Q: What does rSCAN give for RuPt in P4/mmm (-0.8% isotropic strain within the (001) plane)?
A: The electronic density of states near the Fermi level (within about 0.2 eV) is 1.303 states/eV per atom and the Fermi-surface average of vF is 4.992 10⁵ m/s.

Task: estimate the SCAN result for Au₂AlSn in P6̄m2 (uniaxial strain ∥ [0001]: -1.5%).
Answer: electronic density of states near the Fermi level (within about 0.2 eV) 0.268 states/eV per atom, Fermi-surface average of vF 11.42 10⁵ m/s, energy relative to the unstrained structure 2.411 meV atom⁻¹ and uniaxial stress σ (positive in tension) -2.319 GPa